Calculated properties

a mean-field microkinetic model on optB88-vdW//rev-vdW-DF2 (worse than guessing on published processes) predicts that W growth on W(110) by thermal ALD, half-cycle A: WBr5, half-cycle B: (CH3)3CNH2 (doses: 10 Pa for 2 s then 100 Pa for 10 s, with 5 s purges) (remark: this model missed its lab check; no growth of W; that may be false, as this functional puts deposition too far uphill) has a net growth per cycle (GPC) of W at 100 °C of 0.00 atoms/nm², a net growth per cycle (GPC) of W at 300 °C of 0.00 atoms/nm² and a net growth per cycle (GPC) of W at 400 °C of -0.10 atoms/nm².